Simulation summary

Formula, Space group, Case, Theory, Result
PdNi3Si4, Amm2, -1% biaxial strain in the (100) plane, HSE12s, density of states within about 0.2 eV of the Fermi level 0.201 states/eV per atom
orthorhombic ZnPd4La, "Cmmm, No. 65", "(100) biaxial strain, ε = -3%", hybrid DFT (HSE06), "density of states within about 0.2 eV of the Fermi level 0.258 states/eV per atom; energy relative to the unstrained cell 21.43 meV/atom; mean in-plane stress, positive in tension -6.458 GPa"
Zr2SiN, R-3m, on the lattice of Zr2AlN, DFT (PBEsol), density of states within about 0.2 eV of the Fermi level 0.452 states/eV per atom; mean Fermi velocity 5.817 10⁵ m/s
MoPt, Pmma, -, vdW-DF3-opt1, density of states within about 0.2 eV of the Fermi level 0.730 states/eV per atom; mean Fermi velocity 3.741 10⁵ m/s